## Ti4SiAsN2 [P-6m2]
r²SCAN results
Re εr at 633 nm wavelength: 1.5
imaginary relative permittivity (2nk) at 633 nm: 28

## Pd5Zn3 [Cmmm]
r²SCAN results
bulk resistivity times mean free path along the axis where the product is largest: 15.2 ×10⁻¹⁶ Ω m²

## CrN [Cmcm]
r²SCAN results
Bader volume averaged over Cr sites: 7.6 Å³
Bader volume averaged over N sites: 10.1 Å³

## CsYI4 [C2/c]
r2SCAN+rVV10 results
electron effective mass: 2.20 m₀

## KCaAsO4·8H2O [Amm2]
r2SCAN+rVV10 shifted to the HSE06 gap results
direct absorption onset at α = 1 μm⁻¹: 7.17 eV
theoretical absorption onset relative to the band gap: 0.80 eV
direct absorption onset at α = 10 μm⁻¹: 7.46 eV
α at 589 nm (direct transitions only): 0.00 per μm
ideal solar cell efficiency for a 0.5 μm thick absorber with direct absorption only: 0.0 %

## Ca5Sb3O [I4/mcm]
r2SCAN+rVV10 results
E_form: -1.67 eV/atom

## MnPd5 [P-62m]
r²SCAN results
average volume per atom: 15.0 Å3/atom

## wadeite-type K2TiSi3O9
r2SCAN+SOC results
spin splitting of the valence band: 0.00 meV
spin-splitting parameter α of the valence band: 0.00 eV Å
spin splitting ΔCB: 0.00 meV
SOC-induced spin-splitting parameter α (conduction band): 0.00 eV Å